First-principles data

* hydrogen interstitial defect in a-In-La-O, In/La = 5/1, per-site values, averaged: HSE06 (remark: a learned potential made the glass; not checked against measurements; the RPA puts such levels lower in energy) conduction band minimum minus the (+1/-1) transition level (hydride centers only at charge -1) -0.98 eV
* monoclinic HfO2 [P21/c, monoclinic], Ca incorporated on the Hf sublattice complexed with C incorporated on the O sublattice, charge -1, spin 1/2, on the O site with 3 Hf at a mean 2.08 Å, about C1 symmetry, nucleus: O with 3 Hf at 2.05 to 2.09 Å, 2.76 Å from the atom with the most spin: DD-PBE0 on HSE06 geometries ¹⁷O Fermi contact term -12.3 MHz, electron–nuclear dipolar coupling constant T for ¹⁷O (A∥ = A_iso + 2T) -4.65 MHz, integrated spin magnetization in the atom's Voronoi volume 0.030 electrons
* Al(CH3)3 on rhodium(111) with a Me-amd precoverage of 2.5 per nm², 1.57 nm² cell, Me-amd: N,N'-dimethylacetamidinate: optB88-vdW//rev-vdW-DF2 (remark: the same calculation in rev-vdW-DF2 missed its lab check on clean surfaces; an adsorbed state may be short-lived) adsorption energy, with more negative values meaning stronger binding -1.56 eV
* amorphous oxide of Ga and Zn in the atomic ratio 1:1, O atom (neighbours Ga at 1.81 Å (which has 4 O), Zn at 1.91 Å (4 O), Zn at 1.93 Å (4 O); 3.2 Å from the defect) at an O vacancy holding one H (charge +1; as H on metal; the missing O was bonded to 2 Ga and 1 Zn; nearest metals Ga at 1.8 Å, Ga at 1.9 Å, Zn at 2.6 Å, Zn at 2.9 Å and Ga at 3.3 Å): LAK ΔSCF on r2SCAN geometries (remark: not checked against measurements; a learned potential made the glass; without the cell's charged background, about 0.2 eV higher per unit of positive charge) O 1s XPS binding energy shift vs. the mean over O atoms in the defect-free film -0.33 eV
* Al(CH3)* on Al/Rh-terminated RhAl(110) with 5.9 Al(CH3)/nm² preadsorbed, surface cell area 1.01 nm²: r2SCAN+rVV10//rev-vdW-DF2 (remark: the same calculation in rev-vdW-DF2 missed its lab check on clean surfaces) formation energy E_f with respect to solid aluminum and gaseous CH4 and H2 -0.16 eV, shift in adsorption energy vs. the clean surface (positive if weaker) 0.86 eV
* the reaction AlH(Me-amd)* → AlH* + Me-amd* on Al-terminated NiAl(100), Me-amd: N,N'-dimethylacetamidinate: harmonic transition-state theory on optB88-vdW//rev-vdW-DF2 (remark: the same calculation in rev-vdW-DF2 missed its lab check on barriers) log10 k_fwd (s⁻¹) at 200 °C 6.1, log10 k_fwd (s⁻¹) at 300 °C 7.5, log10 k_fwd (s⁻¹) at 400 °C 8.5, log10 of the reverse rate constant in s⁻¹ at 300 °C, per site at unit coverages 4.6
* elementary step *CH3I → *CH3 + *I on the Si/Ti-terminated (131) facet of TiSi2 (C54 structure, a < b < c): optB88-vdW//rev-vdW-DF2 (remark: the same calculation in rev-vdW-DF2 missed its lab check) activation energy from the adsorbed reactant 0.39 eV, transition-state energy referenced to the vapour-phase reactant -0.74 eV
* a free-standing (110) film of 6 cation layers cut from rutile (P42/mnm) SnO2, 2×1 cell, bare, doped with 1 Zn for Sn and 1 O vacancy per 43 Å² cell, dopants in the middle layers: r2SCAN+rVV10 (remark: not checked against measurements) layer-resolved mean bond-vector change on doping, cation layer 1 from either surface, face-averaged 0.04 Å, layer-resolved mean bond-vector change on doping, cation layer 2 from either surface, face-averaged 0.06 Å, layer-resolved mean bond-vector change on doping, cation layer 3 from either surface, face-averaged 0.28 Å
* AlF3, recoiling Al atom, α-AlF3 structure, bonded to 6 F, 176-atom cell at 0 K, kicked about 3° off [0001], 52° from pointing at a bonded neighbour, on a line that passes 1.4 Å from the F atom 1.1 Å ahead: r2SCAN molecular dynamics (remark: not checked against measurements; from the kinematics of one head-on collision with a free atom) E_min of H ions to transfer Ed (any surviving defect) 62.6 eV, E_min of He ions to transfer Ed (any surviving defect) 19.3 eV, E_min of B ions to transfer Ed (any surviving defect) 10.6 eV, E_min of F ions to transfer Ed (any surviving defect) 8.96 eV, E_min of Ar ions to transfer Ed (any surviving defect) 9.03 eV, E_min of As ions to transfer Ed (any surviving defect) 11.2 eV
* rhombohedral LaAlO3 [R-3c, rhombohedral], Cr incorporated on the Al sublattice, minimum-energy configuration at every charge state: DD-r2SCAN (remark: rough, as the host's stress is far from linear; not checked against measurements) linear pressure coefficient of ε(+2/+1) − E_VBM 3 meV/GPa, pressure coefficient of EC − ε(+2/+1) -12 meV/GPa
* chlorinated rutile TiO2(110) surface with 2.6 terminal and 2.6 bridging Cl atoms per nm², etch step *TiCl2 + *O + HF(g) + H2O(g) → *TiCl2-F + *O-H + H2O(g), where F is shared with Ti (HF splitting its H-F bond over TiCl2 and O, with H2O as the proton's relay), site containing one Ti center with initial ligands O (1.83, 1.84, 1.96, 2.01 Å) and Cl (2.47, 2.50 Å), 1.15 nm² slab cell: HSE06-D3(BJ)//r2SCAN+rVV10 (remark: not checked against measurements; a barrierless path may exist; a higher saddle may lie on the way; includes the strain of a crowded layer; sensitive to the slab's thickness; the barrier may be largely the molecule's release from another site; the saddle covers only a later part of the step) activation barrier relative to the adsorbed state 1.15 eV, ETS − E_separated reactants -0.97 eV
* amorphous oxide of In and Zn in the atomic ratio 1:2, Zn atom (bonded to 3 O; to 4 O without the defect; 1.71 Å from the defect) at an O vacancy (charge 0; the missing O was bonded to 2 In and 2 Zn; nearest metals Zn at 1.7 Å, In at 2.1 Å, In at 2.1 Å, Zn at 2.7 Å and Zn at 3.3 Å): HSE06 on r2SCAN geometries (remark: such values missed their lab check; a learned potential made the glass; it may ionize in a larger cell) ⁶⁷Zn quadrupole coupling constant (C_Q) 19.4 MHz
* the reaction SiIN(CH3)2* → N(CH3)2* + SiI* on Mo/Si-terminated tetragonal MoSi2(110): harmonic transition-state theory on r2SCAN+rVV10//rev-vdW-DF2 (remark: the same calculation in rev-vdW-DF2 missed its lab check on barriers; an adsorbate has partly split) log10 k_fwd (s⁻¹) at 200 °C 2.2, log10 k_fwd (s⁻¹) at 300 °C 4.2, log10 k_fwd (s⁻¹) at 400 °C 5.7
* hydroxylated rutile SnO2(110), with 4.7 terminal OH and 4.7 bridging OH per nm², after replacing 4.7 OH per nm² by Br, 1.29 nm² cell: RPBE//r2SCAN+rVV10 (remark: sensitive to the slab's thickness) vacuum-level shift ΔE_vac from the unmodified surface, with the slab-interior potential as reference 0.25 eV
* B1-phase GaN with Be occupying 12.5% and Ti occupying 12.5% of cation sites, unstressed, disorder represented by a single Ga36Be6Ti6N48 quasirandom cell: r2SCAN+rVV10 effective coordination number of nitrogen 4.9, mean interatomic distance from N to its bonded neighbors 2.029 Å
* a-InGaZnO (In:Ga:Zn = 1:4:1), interstitial H (charge -1): r²SCAN (remark: not checked against measurements; a learned potential made the glass; without the cell's charged background, about 0.2 eV higher per unit of positive charge; with the core hole its sign may differ; some sites include a lasting rearrangement of the glass; most sites probably have a lower form) ΔBE(O 1s) (initial state, with defect minus without for the same atoms, mean over O at r ≤ 4 Å from the defect, 32-site average) -0.14 eV, initial-state chemical shift of the O 1s binding energy (average for neighbouring O atoms up to 4 Å from the defect, relative to their own defect-free values, lower end of the range over 32 sites) -0.26 eV, initial-state chemical shift of the O 1s binding energy (average for neighbouring O atoms up to 4 Å from the defect, relative to their own defect-free values, upper end of the range over 32 sites) 0.03 eV